Calculated properties

When Gd2MnCrO6 in P21/c is calculated with r2SCAN+U, the mean atomic volume is 11 Å^3/atom.
We ran r2SCAN+U+rVV10 on Ni$_{16}$O$_{15}$(OH)$_{2}$ in P$\bar{3}$m1, No. 164 and found that its mean atomic volume is 9 Å^3/atom.
When CuMnTeO6 in Pna21 is calculated with r2SCAN+U, the mean atomic volume is 10 Å^3/atom.
We ran r2SCAN on Co$_{3}$Ni$_{24}$Ge$_{5}$ in Pm$\bar{3}$m, No. 221 and found that its mean atomic volume is 11 Å^3/atom.
When NiAs-type FeSb is calculated with r2SCAN, the mean atomic volume is 18 Å^3/atom.
When SnRu$_{2}$Se$_{4}$ in Fd$\bar{3}$m, No. 227 is calculated with r2SCAN+rVV10, the mean atomic volume is 22 Å^3/atom.
When PdGaF$_{7}$ in C2, No. 5 is calculated with r2SCAN+rVV10, the mean atomic volume is 12 Å^3/atom.
When MgHfAl in P$\bar{6}$, No. 174 is calculated with r2SCAN, the mean atomic volume is 20 Å^3/atom.
We ran r2SCAN on Cu$_{3}$GeO$_{5}$ in Pmma, No. 51 and found that its mean atomic volume is 12 Å^3/atom.
We ran r2SCAN on La$_{2}$MgSnO$_{6}$ in P2$_{1}$/c, No. 14 and found that its mean atomic volume is 13 Å^3/atom.
When Ti$_{2}$TaVN$_{6}$ in P$\bar{4}$m2, No. 115 is calculated with r2SCAN, the mean atomic volume is 11 Å^3/atom.
We ran r2SCAN on Ni$_{4}$PdPt in Amm2, No. 38 and found that its mean atomic volume is 12 Å^3/atom.
We ran HSE06 on LaBiFe2O6 in R3 and found that its mean atomic volume is 12 Å^3/atom.
When Ti$_{2}$WO$_{7}$ in Cmmm, No. 65 is calculated with r2SCAN+rVV10, the mean atomic volume is 13 Å^3/atom.
When AlNbMoO7 in P213 (no spin) is calculated with r2SCAN+rVV10, the mean atomic volume is 17 Å^3/atom.
When TaCo$_{2}$B$_{4}$ in Immm, No. 71 is calculated with r2SCAN, the mean atomic volume is 8 Å^3/atom.
When Na$_{2}$AlIO$_{6}$ in R3, No. 146 is calculated with r2SCAN+rVV10, the mean atomic volume is 12 Å^3/atom.
We ran r2SCAN on TaRhCu in I4mm and found that its mean atomic volume is 15 Å^3/atom.
We ran r2SCAN on Al5N4 in P63mc and found that its mean atomic volume is 11 Å^3/atom.
When Co$_{3}$Si$_{4}$O$_{10}$F$_{2}$ in P$\bar{1}$, No. 2 is calculated with r2SCAN+U+rVV10, the mean atomic volume is 12 Å^3/atom.
When W$_{2}$MoN$_{6}$ in Cmcm, No. 63 is calculated with r2SCAN, the mean atomic volume is 9 Å^3/atom.
We ran r2SCAN on Ba2MnAlN3 in P21 and found that its mean atomic volume is 17 Å^3/atom.
We ran r2SCAN+U+rVV10 on TiIrF$_{5}$ in Cmmm, No. 65 and found that its mean atomic volume is 16 Å^3/atom.
When ZnIr2S5 in C2/m is calculated with r2SCAN+rVV10, the mean atomic volume is 17 Å^3/atom.
We ran r2SCAN on Ba3Y2P4 in P21/m and found that its mean atomic volume is 30 Å^3/atom.
We ran r2SCAN+rVV10 on CuCoAuSe$_{3}$ in P3m1, No. 156 and found that its mean atomic volume is 19 Å^3/atom.
We ran r2SCAN on SrCaZrTe$_{4}$ in P2/m, No. 10 and found that its mean atomic volume is 37 Å^3/atom.
When CoRhBi in Cmcm, No. 63 (non-spin-polarized) is calculated with r2SCAN+rVV10, the mean atomic volume is 17 Å^3/atom.
We ran r2SCAN on Ag$_{2}$MgI$_{4}$ in I$\bar{4}$2m, No. 121 and found that its mean atomic volume is 38 Å^3/atom.
We ran r2SCAN on V$_{3}$O$_{4}$ in P2/c, No. 13 and found that its mean atomic volume is 10 Å^3/atom.
We ran r2SCAN on BaSrPb2Cd4O8 in I4/mmm and found that its mean atomic volume is 16 Å^3/atom.
When CuMnOSe in P2$_{1}$/c, No. 14 is calculated with r2SCAN+rVV10, the mean atomic volume is 16 Å^3/atom.